Within DFT (PBEsol), the (001) surface of pyrite-type CdS2 in Pa-3 (9.4 Å film) is found to have an IP of 5.0 eV.